- reaction Ru(acac)3* → Ru(CH3C(O)CHC(CH2)O)(acac)2* + H* on Ru(0001) precovered with 7.5 H per nm², 1.59 nm² cell, acac: acetylacetonate: harmonic transition-state theory on r2SCAN+rVV10//rev-vdW-DF2 (remark: the same calculation in rev-vdW-DF2 missed its lab check on clean surfaces' barriers; any barrier to entering the layer is left out; may be too fast, as any rise to the separated fragments isn't counted) decadic logarithm of the reactive sticking coefficient at 300 °C in the absence of blocking by the layer 0.0
- reaction Mo(C6H6)2* → Mo(cyclo[CCHCHCHCHCH])(C6H6)* + H* on Mo(110) precovered with 1.7 C6H6 per nm², 1.75 nm² surface supercell: harmonic transition-state theory on optB88-vdW//rev-vdW-DF2 (remark: the same calculation in rev-vdW-DF2 missed its lab check on clean surfaces' barriers; any barrier to entering the layer is left out; may be too fast, as any rise to the separated fragments isn't counted) decadic logarithm of the reactive sticking coefficient at 300 °C in the absence of blocking by the layer 0.0